Calculations on an O atom (bonded to 2 Ga and 1 Zn; 3.61 Å from the defect) at interstitial H (charge -1; as H on metal; nearest metals Zn at 1.6 Å, In at 2.3 Å, In at 2.6 Å, Ga at 3.4 Å and In at 3.6 Å) in amorphous In-Ga-Zn oxide (In:Ga:Zn = 2:2:1) with DFT (r2SCAN) (remark: not checked against measurements; a learned potential made the glass; usually not the lowest form at this charge; without the cell's charged background, about 0.2 eV higher per unit of positive charge; with the core hole its sign may differ) yield an initial-state O 1s binding energy relative to the average for oxygen in the defect-free film of -0.06 eV and an initial-state O 1s core-level binding energy shift relative to the same atom in the defect-free structure of 0.08 eV. Calculations on a Cl atom (in Cl3Hf; bonded to Hf; Cl-Hf 2.33 Å) of reacted HfCl4 (split into Cl3Hf (on F and O) and Cl (on Al)) on amorphous Al2O3 surface with F at an areal density of 7.2 atoms/nm² (surface coverage 0.90 nm⁻²) with PBEsol ΔSCF on r²SCAN+rVV10 geometries (remark: not checked against measurements; one small patch, and a learned potential made the glass; the surface is metastable, as it has a lower form; other products may be lower) yield a Cl 2p3/2 binding energy minus that of Cl bonded to Hf in gaseous HfCl4 of -0.83 eV.